{"compound": "V_O-2H complex in a-InZnO with In:Zn = 1:1", "system": "7 sampled sites that can trap electrons, Fermi level at the conduction band minimum", "method": "HISS", "remark": "a learned potential made the glass; not checked against measurements", "fraction of sites with stable charge state +2 [%]": 100}